With DD-r²SCANH+SOC, we obtain for Li₂KF₃ [Immm] a theoretical band gap of 13.51 eV.